First-principles data

crystal	space group	system	method	remark	result
triclinic Cl₂IRbSn	#2	neutral Cl vacancy (V_Cl), 30-atom cell	HSE06	-	mean outward relaxation of the nearest neighbours around the defect 1.027 Å; largest host-atom relaxation distance 1.081 Å
AlCTi₂ MAX phase	-	-	TM	-	near-Fermi-level density of states (DOS, window half-width ≈ 0.4 eV) 0.384 states/eV per atom
GePtZr₂	-	film with its surfaces parallel to the (010) planes, about 8 Å thick (on the ordered crystal's own axes), with Pd for the outermost Pt	PBEsol	-	mean NN distance 2.636 Å; height difference Δz between the highest and lowest atoms 6.149 Å; distance from a substituted site to the nearest host atom in the film 2.663 Å
orthorhombic AuSn	#62	(001) surface, 5.6 Å film	HSE06	doubtful	work function 4.32 eV
As₂GeNi₅	-	film with its surfaces parallel to the (001) planes, about 11 Å thick (on the ordered crystal's own axes), with Bi for the outermost As	PBEsol	-	work function 4.08 eV
tetragonal Ca₂GaPt₄Si₃	#115	neutral H at an interstitial site (Hᵢ), 40-atom cell, from the pure elements	HSE06	doubtful: it includes the strain energy of another functional's geometry	energy of formation 0.34 eV
tetragonal AgCCrY₂	#123	-	MS1	-	near-Fermi-level density of states (DOS, window half-width ≈ 0.4 eV) 0.478 states/eV per atom; DOS spin polarization near EF -12.22 %; largest single-site spin moment (m_max) 2.864 μB
trigonal Br₆Li₂Pt	#162	two-dimensional crystal, 1 layer	r2SCAN+D3(BJ)	-	electron affinity (EA) 5.16 eV